Calculated properties

According to r²SCAN+rVV10//rev-vdW-DF2, Ir(acac)(CO)2 on O-covered Ir(111) at 7.4 O per nm² (1.61 nm² cell, acac: acetylacetonate) (remark: the same calculation in rev-vdW-DF2 missed its lab check on clean surfaces) has a chemisorption or physisorption energy (negative if bound) of -2.44 eV and a change in adsorption energy relative to the clean surface (positive = weaker binding) of 1.13 eV.
According to rev-vdW-DF2, the reaction Rh(EtCp)(chd)* → Rh(cyclo[C(CHCH3)CHCHCHCH])(chd)* + H* on Rh(211) precovered with 1.1 (EtCp) per nm² (1.78 nm² cell, chd: 1,3-cyclohexadiene) (remark: this method missed its lab check on clean surfaces' barriers; DFT didn't follow the whole path; it binds differently on the clean surface) has a change in transition-state energy from the clean surface, with both energies relative to the gas of 0.32 eV.
At the RPBE on rescaled r²SCAN geometries level, a free-standing 0.2 nm thick (010) film of Ru2Si (space group Pnma) (1 atomic layer) (remark: not checked against measurements) shows an excess energy with respect to bulk at 0 K of 1.761 eV atom⁻¹ and an excess energy per unit nominal surface area at 0 K of 2.13 J/m².
According to r²SCAN, ZrO2 (space group No. 137) (tetragonal structure, in tension along [100], other stresses relaxed) (remark: past the first instability in r2SCAN) has a deformation energy ΔE at 17.5% strain in tension of 170.5 meV atom⁻¹, a deformation energy ΔE at 20% strain in tension of 208.9 meV atom⁻¹, a deformation energy ΔE at 22.5% strain in tension of 249.6 meV atom⁻¹, a deformation energy ΔE at 25% strain in tension of 292.7 meV atom⁻¹, a deformation energy ΔE at 27.5% strain in tension of 337.8 meV atom⁻¹ and a deformation energy ΔE at 30% strain in tension of 384.3 meV atom⁻¹.
At the r²SCAN ΔSCF level, In on Ge's site next to S on Ge's site in diamond-cubic Ge (space group Fd-3m) (at the measured lattice, charge +1, atom: In with 3 Ge at 2.56 Å and 1 S at 2.68 Å, part of the defect) (remark: such values missed their lab check, which had only other elements; one k-point can split like atoms by about 0.3 eV) shows an In 3d core-level binding energy shift relative to substitutional In on the Ge site in charge state -1 of 1.00 eV, an initial-state contribution to the In 3d core-level shift relative to substitutional In on the Ge site in charge state -1 of 0.87 eV and an In 3d XPS shift due to final-state effects (referenced to indium substituting for germanium in the -1 charge state) of 0.13 eV.
According to r²SCAN ΔSCF on HSE06+D3(BJ) geometries, an O atom (bonded to 2 Hf at 1.97 to 1.98 Å with an angle of 102°; 0.0 Å from the defect's centre; 1.2 Å into the amorphous HfO2 from the interface) at an O dangling bond (backed by two Hf) (charge -1; 1.2 Å into the amorphous HfO2 from the interface) in a stack of a-HfO2/1L-MoS2 heterostructure (remark: atoms' shifts narrowly missed their lab check; one small model of the interface) has an O 1s CLS vs. mean BE inside defect-free a-HfO2 of -1.57 eV.
According to optB88-vdW//rev-vdW-DF2, the reaction (Cp)* → cyclo[CCHCHCHCH]* + H* on Si-terminated PtSi(011) (axes b < a < c) precovered with 15.8 Si per nm² (1.58 nm² cell) (remark: not checked against measurements; the surface itself rearranges; the layer rearranges into a higher form than its reference, and a lower one may exist; an adsorbed state may be short-lived; the layer rearranges into a lower form than its reference; the search may have missed a lower arrangement of the layer) has a reaction energy relative to isolated adsorbed species, without coadsorbate interactions of -0.39 eV.
According to DD-PBE0 on HSE06 geometries, Cu in an interstitial position paired with Sr incorporated on the Hf sublattice in monoclinic HfO2 (charge +2, spin 1/2, about C1 symmetry, nucleus: Sr with 7 O at 2.28 to 2.53 Å, part of the defect, 2.37 Å from the atom with the most spin) (remark: the isotropic part lacks core polarization) has an isotropic hyperfine interaction constant A_iso for ⁸⁷Sr of -17.7 MHz and an axial part (A∥ − A_iso)/2 of the ⁸⁷Sr hyperfine interaction of -5.70 MHz.